fluorinated monoclinic HfO2(-111), with 18.3 F per nm², reaction Hf* + 4 F* + 4 HCOOH(g) → Hf vacancy + Hf(HCOO)4(g) + 4 HF(g) at a top Hf atom (originally bonded to 6 F; already out on the surface, 6.3 Å from its lattice site), in a rebuilt form of the surface, 1.31 nm² cell
functional: r²SCAN+rVV10
remark: this method missed its lab check on which materials etch; the last uptake includes an O atom's return to its site; the surface has many rebuilt forms, and lower ones may exist; the surface is metastable, as it has a lower form
overall reaction energy per atom removed: 3.18 eV

HfF4(-111), reaction Hf* + 4 F* + 3 HNMe2(g) → Hf vacancy + HfF(NMe2)3(g) + 3 HF(g) at a top Hf atom (originally bonded to 6 F), 1.78 nm² cell
functional: RPBE//r²SCAN+rVV10
remark: r2SCAN+rVV10 missed its lab check on which materials etch
overall reaction energy per atom removed: 4.92 eV